DFT results

Compound; Space group; System; Functional; Remark; Result
tetragonal Ga4BAs5; I-4m2; +2% uniaxial strain along [100], other dimensions held; CHGNet 0.3.0 (machine-learned potential); -; "energy difference ΔE with respect to the unstrained lattice 1.284 meV per atom; longitudinal stress in uniaxial tension (+) or compression (−) 0.928 GPa"
orthorhombic Rb3Cu2I5; Immm; -; DFT (r2SCAN); doubtful; hole conductivity effective mass (directional harmonic mean) 1.128 m₀
LaAlSeS; Pm; -0.8% biaxial strain in the (001) plane; HISS; without LO-TO splitting; ω_max(Γ) 344 1/cm
tetragonal TiNb2Mo5; I4/mmm; -; PET-OMAD-S (machine-learned potential); -; cell volume per atom 16 A^3/atom
trigonal Ti2NbIr9; P-3m1; -; TPSS; -; D(E) averaged from about 0.4 eV below to about 0.4 eV above E_F 0.583 states/eV per atom
Tl2Na2TiTe4; C222; on the lattice of Cs2Na2TiTe4; DFT (LDA); -; theoretical E_g^dir 1.265 eV
rhombohedral ZnGa4P4S; R3m; -; DFT (PBEsol); -; "lowest zone-centre optic mode frequency (negative when imaginary) 54.60 1/cm; relative permittivity ε_r (electronic contribution, averaged over directions) 9.696; average lattice thermal conductivity at 300 K 37.65 W m-1 K-1; phonon thermal conductivity κ_ph in the plane normal to c at 300 K 39.98 W m-1 K-1; average lattice thermal conductivity of the isotopically pure crystal at 300 K 39.83 W m-1 K-1; direction-averaged n(0) 3.114"
monoclinic SrAgO2; C2/m; +2.4% uniaxial strain along [001], other dimensions held; DFT (r2SCAN); doubtful; ε(0) 17
orthorhombic Y2Ir2Cd; Immm; -; DFT (r2SCAN); -; E_f -0.8 eV atom⁻¹
rhombohedral InGaSSe; R3m; -; rev-vdW-DF2; -; effective mass of electrons 0.12 m₀
Hf6TeSe3; Amm2; on the lattice of Ti6TeSe3; DFT (LDA); -; theoretical E_g 0.0 eV
rhombohedral YSc2InN4; R3m; -; WC; -; theoretical E_g^dir 1.495 eV